With PBEsol, we obtain for CoNiPt (space group Imm2) an electronic DOS in a window of about ±0.2 eV centered on the Fermi energy of 0.939 states/eV per atom, a mean magnitude of the group velocity on the Fermi surface of 3.263 10⁵ m/s, a spin polarisation in the vicinity of the Fermi level of -59.24 %, a polycrystalline shear modulus in the Voigt-Reuss-Hill approximation of 111.9 GPa, an E<sub>Hill</sub> of 291.6 GPa and a highest spin magnetic moment among all atomic sites of 1.849 μB.
Calculations on Ga<sub>3</sub>MoZn<sub>3</sub> (space group R-3m) with PBEsol yield a theoretical E<sub>gap</sub> of 0.00 eV.
With PBEsol, we obtain for Pb3Si (space group Pmma) an electronic DOS in a window of about ±0.2 eV centered on the Fermi energy of 0.276 states/eV per atom.
With r2SCAN, we obtain for Lu<sub>2</sub>NiZn (space group Amm2) a mass density of 9.905 g/cc, an average distance from each atom to its closest neighbor of 2.705 Å, a unit cell dimension a of 4.303 Å, a length of lattice vector b of 3.605 Å, a unit cell dimension c of 10.24 Å and a mean bond length between the Lu site and its 7 nearest neighbours of 2.885 Å.
With vdW-DF-cx, we obtain for Ca2GeO4 (space group Ama2) an E<sub>form</sub> of -2.78 eV atom⁻¹.
With rVV10, we obtain for WMo2S5Te (space group Cm) a m<sub>e</sub>* of 0.68 m₀.
With r2SCAN, we obtain for O<sub>2</sub>Ti<sub>3</sub>VZr<sub>2</sub> (space group Imm2) a bulk elastic modulus of 161 GPa.
Calculations on AgHfO<sub>5</sub>P (space group C2/c) with r2SCAN yield a θ<sub>D</sub>^el of 337.3 K.
With PBEsol, we obtain for CrRuTaTi (space group P4mm) a lowest optical phonon frequency at Γ (imaginary shown as negative) of 129.4 cm-1.
With r2SCAN, we obtain for bismuth orthoarsenate (space group Pbcn) a mass density of 7.322 g/cc, an average distance from each atom to its closest neighbor of 1.822 Å, a unit cell dimension a of 4.906 Å, a length of lattice vector b of 12.15 Å and a unit cell dimension c of 5.295 Å. Experiment gives BiAsO4 (monoclinic, P21/c) a density of 7.14 g/cm³ (298 K).
With HSE12s, we obtain for HfMoS3Te (space group P3m1) (at 4 GPa) an electronic DOS in a window of about ±0.2 eV centered on the Fermi energy of 0.481 states/eV per atom.
With PBEsol, we obtain for AlCu<sub>2</sub>Mg<sub>8</sub>Zn (space group P422) (-0.5% uniaxial strain along [001]) an electronic DOS in a window of about ±0.4 eV centered on the Fermi energy of 0.367 states/eV per atom, a strain energy of 0.204 meV per atom and an axial stress under uniaxial loading (tensile positive) of -0.344 GPa.
Calculations on LaO<sub>8</sub>V<sub>2</sub>Y (space group I-4) (-3% biaxial strain in the (100) plane) with PBEsol yield a low-frequency dielectric constant of 17.7.
With HSE06, we obtain for Co<sub>2</sub>Mg<sub>3</sub>NiPt<sub>6</sub> (space group C2/m) (remark: doubtful: the cell isn't fully relaxed) a theoretical E<sub>gap</sub> of 0.00 eV.
With PET-OMat-S (machine-learned potential), we obtain for Hg<sub>2</sub>S<sub>4</sub>SeZn<sub>3</sub> (space group R3m) a lowest optical phonon frequency at Γ (imaginary shown as negative) of 21.88 cm-1.
Calculations on Mg4NiRh (space group Cmmm) (-3% biaxial strain in the (010) plane) with PET-OMat-S (machine-learned potential) yield a V/N of 16.3 Å3/atom.